compound  system  method  remark  Hf 4f7/2 core-level binding energy (CLBE, from the surface's pre-adsorption vacuum level, aligned to one measured peak) [eV]
am-HfO2 with a surface OH concentration of 6.7 per nm²  surface Hf atom (bonded to 6 O, and to O of the adsorbate; 3.0 Å below the adsorbate-free surface's top heavy atom) beside the adsorbed product of the step O-H* + MoO2Cl2 → O-MoO2Cl* + HCl, coverage = 0.84/nm2  r2SCAN ΔSCF on r2SCAN+rVV10 geometries  its lab check passed, but had no case like this; one small patch, and a learned potential made the glass; its calibration, in a metal, may not carry over; the product may have lower forms; less sure for a transition metal in a compound  21.02